Simulation summary

We ran r2SCAN on an In atom (bonded to 6 O; 3.83 Å from the defect) at an O vacancy holding one H (charge -1; as H on metal; the missing O was bonded to 4 In; nearest metals In at 1.9 Å, In at 2.0 Å, In at 2.3 Å, In at 2.3 Å and Ga at 3.5 Å) in amorphous In-Ga-Zn oxide (In:Ga:Zn = 3:1:2) (remark: not checked against measurements; a learned potential made the glass; metals trap two of the electrons, and in HSE06 such forms are almost never as stable as charge +1; without the cell's charged background, about 0.2 eV higher per unit of positive charge; with the core hole its sign may differ) and found that its initial-state In 1s core-level shift (CLS) from the mean In binding energy in the defect-free film is -0.42 eV and its defect-induced initial-state shift in the In 1s binding energy of the same atom is -0.06 eV.

When one Kr atom in organosilicate glass (SiCOH) with 25% of the bridging O atoms replaced by CH₂ (Si₃₂C₁₆O₄₈H₃₂ supercell) is calculated with r²SCAN+rVV10 (remark: not checked against measurements; the glass is a bond-switching model), the energy barrier for permeation from the gas phase to the highest saddle point on the most favourable path through the glass, median across 5 simulation cells is 0.89 eV, the permeation barrier including zero-point energy, from the gas phase to the top of the easiest path through the glass (median over 5 cells) is 0.91 eV, the median Ea for diffusion (highest transition state on the easiest route through the glass vs. the most stable site, n = 5 cells) is 1.15 eV and the ZPE-corrected diffusion barrier (highest point on the lowest-barrier path through the glass, relative to the most stable site, median of 5 cells) is 1.16 eV.

When gaseous CHFClBr (name: bromochlorofluoromethane) is calculated with r²SCAN-D4//ωB97X-D3(BJ) (remark: not checked against measurements; not a one-electron transition, so may not be a spectrum's first strong band), the anion VDE (anion is a weakly bound complex of fragments) is 3.50 eV.

When the reaction [Ti(C₆H₄O₂)(OH)₂(H₂O)₂] + C₆H₆O₂ ⇌ [Ti(C₆H₄O₂)₂(H₂O)₂] + 2 H₂O in aqueous solution (ligand, in any protonation state: catecholate) is calculated with ωB97M-V/SMD//B3LYP-D4 with 12 explicit outer waters (remark: not checked against measurements, and ωB97M-V/SMD's mean absolute error on binding constants is 1.8 log units), the log Keq at 25 °C is 5.2 and the ΔrG⦵(25 °C) is -29.7 kJ mol⁻¹.

We ran ωB97M-V//ωB97X-D3(BJ) on the gas-phase dissociative electron attachment e⁻ + Si(OH)3(OEt) → Si(OH)2(OEt)⁻ + OH (remark: not checked against measurements) and found that its thermochemical onset at 0 K is 4.42 eV.

When heavily phosphorus-doped 3C-SiC (F-43m) with 0.926% silicon-site substitution (4.5×10²⁰ cm⁻³) (neutral dopants in a periodic supercell, undoped r2SCAN lattice parameters, without SOC) is calculated with r2SCAN (remark: not checked against measurements), the change in VBM energy due to doping, with the host atom cores as reference is -0.013 eV, the Bloch spectral weight of the VB edge is 99 %, the phosphorus character of the valence band edge is 0.2 %, the shift of the conduction band minimum on doping, referenced to the host atomic cores is -0.024 eV, the band-unfolding weight of the CBM state is 99 % and the P contribution to the conduction band minimum is 1.6 %.

We ran rev-vdW-DF2 on the band of the antisymmetric C-H stretch of CH3 bonded to C (2 modes per cell) at the reacting site after the step Si-H* + Si(nPr)Cl3 → Si-Si(nPr)Cl2* + HCl on H-saturated Si(100)-2×1 (two H per dimer, one on each Si) (cell area 1.2 nm²) (remark: the product may have lower forms) and found that its ω_harm (intensity-weighted mean) is 3004 cm^-1.

We ran r²SCAN+rVV10//rev-vdW-DF2 on CNH on Ni/Si-terminated NiSi(111) (remark: the same calculation in rev-vdW-DF2 missed its lab check) and found that its E_form (ref. CH₄(g), NH₃(g), H₂(g)) is 1.80 eV.